Simulation summary

| formula | symmetry | case | theory | valence band maximum below the vacuum level [eV] |
|---|---|---|---|---|
| BiSbSeTe₂ | R3̄m | 2D form, 2 ML | HISS+SOC | 5.40 |
| RhBiSe(001) surface | P2₁3 | 12.6 Å thick film | DFT-HSE06 | 4.85 |
| MgH2OCl2 | Pnma | (100) surface, 8.8 Å film | DFT-r2SCAN | 7.67 |
| Sr3BeN2O | P4/mmm | (110) surface, 10.6 Å film | HISS | 3.52 |
| BaGeOsO6 | P312 | (11-20) surface, 5.2 Å film | DFT-PBEsol | 5.58 |
| Ba₂CN₂I₂(010) surface | C2/m | 4.7 Å thick film | DFT-PBEsol | 5.17 |
| Cs₂NaTiCl₆(110) surface | Fm3̄m | 7.3 Å thick film | DFT-HSE06 | 5.86 |
| Ba2HgSb2 | Cmc21 | (100) surface, 4.9 Å film | DFT-PBEsol | 2.76 |